{"compound": "triclinic Li4Ge2Se5S", "space_group": "P1", "method": "r2SCAN", "remark": "doubtful: it includes the strain energy of another functional's geometry", "energy of mixing from Li2GeS3 and Li2GeSe3 in the Cc structure [meV/atom]": 11.07}
{"compound": "monoclinic Li2GeSeS2", "space_group": "Cc", "method": "r2SCAN", "remark": "doubtful: it includes the strain energy of another functional's geometry", "energy of mixing from Li2GeS3 and Li2GeSe3 in the Cc structure [meV/atom]": 10.60}